Calculated properties

Within r2SCAN on PBEsol geometries, sulfur atoms randomly occupying silicon lattice sites in nickel monosilicide (Pnma) (24% of Si sites, equivalent to 12.0 per 100 total lattice sites) is found to have a density of states at the Fermi level of 0.39 states/(eV atom). A free-standing (100) slab, 0.67 nm thick, of niobium phosphide (I41md) (4-atomic-layer slab, ordered N adsorption on the top side at a coverage of 2.6 × 10¹⁴ atoms/cm²) was studied in RPBE on rescaled r2SCAN geometries (remark: functionals differ widely on its moments), where its DOS at EF per conductor atom equals 0.764 states/(eV atom).